the mean of r2SCAN and BEEF-vdW predicts that oxygen on Os(0001) at -1.3% strain has an adsorption energy E<sub>ads</sub> of O at 1/4 monolayer of -2.45 eV, a wavenumber of the perpendicular mode of adsorbed O at 1/4 ML of 515 cm^-1 and an energy change on swapping the surface and subsurface layers under oxygen of 0.00 eV atom⁻¹. HSE06 with spin–orbit coupling gives P substituting for Ge in plane 3 (site 3, 3 Ge and 1 Si neighbors) at the a-Ti<sub>0.33</sub>(Si,Ge)0.67/Si<sub>0.5</sub>Ge<sub>0.5</sub> interface, sample 3 a bulk-to-site segregation energy of -0.4 eV and a change in electron Schottky barrier height of -0.839 eV.